{"compound": "tetragonal ordered CdSe0.4Te0.6", "space_group": "I-4m2", "system": "(100)-oriented surface, 9.0 Å thick", "method": "r2SCAN+D4", "remark": "doubtful: it includes the strain energy of another functional's geometry", "γ_surf [J/m2]": 0.36}